Simulation summary

## substitutional P on the Si site with added H near the SiO$_{2}$/4H-SiC{0001} interface, 0.8 Å into the 4H-SiC from interface 1, the Si face, (0001), of 4H-SiC against SiO2
DFT (r2SCAN) results
remark: one site in one model; its depth differs with its charge; the same calculation in HSE06 missed its lab check
E$_{t}$ − E$_{v}$ (+1/0), 4H-SiC: 2.30 eV